Simulation summary

Compound  Symmetry  Functional  net magnetic moment μ [Bohr magnetons per atom]
Y4SiAs2Br  I4/mmm  r2SCAN meta-GGA  0.00
Na4BaSb2  R-3m, No. 166  r2SCAN meta-GGA  0.00
CsInTe2  C2/c, No. 15  r2SCAN+rVV10  0.00
Tl3WO3F3  R3  r2SCAN meta-GGA  0.00
MgCu2Sn  Fm-3m, No. 225  DFT (PBE)  0.00
RuCu2AlSi  P4mm, No. 99  r2SCAN meta-GGA  0.00
LiCeNi2P2  P-3m1  r2SCAN meta-GGA  0.00
ilmenite-type zinc metasilicate  R-3, No. 148  HSE06 hybrid DFT  0.00